Calculated properties

Within r2SCAN+U, Mg14NiCrO16 in P4/mmm is found to have a states at the Fermi level of 0.029 per eV per atom. Within r²SCAN, NiPd2Pt in C2/m is found to have a states at the Fermi level of 0.87 per eV per atom. ZnGa12Al7 in R-3 was studied in r²SCAN, where its states at the Fermi level equals 0.36 per eV per atom. Pt9CuSn2 in P4/mmm was studied in r²SCAN, where its states at the Fermi level equals 0.78 per eV per atom. Within r²SCAN, Y2ScAu6 in C2/m is found to have a states at the Fermi level of 0.50 per eV per atom. SrAu2Sb in Cmcm was studied in r²SCAN, where its states at the Fermi level equals 0.45 per eV per atom. Within r²SCAN, LiCo5S8 in F-43m is found to have a states at the Fermi level of 0.37 per eV per atom. Within r²SCAN, Ca5Ga2Sn5 in C2/m is found to have a states at the Fermi level of 0.43 per eV per atom. Ca2IrCuN in P4/mmm was studied in r²SCAN, where its states at the Fermi level equals 0.37 per eV per atom. Ca3Au2Pb3 in P-62m was studied in r²SCAN, where its states at the Fermi level equals 0.46 per eV per atom. Pt5Zn2Sn in Pbam was studied in r²SCAN, where its states at the Fermi level equals 0.18 per eV per atom. Within r²SCAN, CrFe14Co in Cmmm is found to have a states at the Fermi level of 0.50 per eV per atom.